Calculated properties

silica (SiO2) (space group P21/c), Si-site Ga (site 3 of 4), on 1 of 16 sublattice sites by r²SCAN+D3(BJ) (remark: doubtful: it includes the strain energy of another functional's geometry) -> energy of substitution 6.2 eV
TaGeSb, thin film exposing the (100) face, about 7 Å thick, orientation given in the ordered crystal's axes, with niobium in place of the outermost tantalum by PBEsol -> density of states within about 0.2 eV of the Fermi energy 0.807 states/eV per atom
HfZr2NbN4 (space group P4/mmm) by r²SCAN+D3(BJ)-ATM -> average volume per atom 12 Å³/atom
Zr5N5O2 (space group C2/m) by AM05 -> density of states within about 0.4 eV of the Fermi energy 0.129 states/eV per atom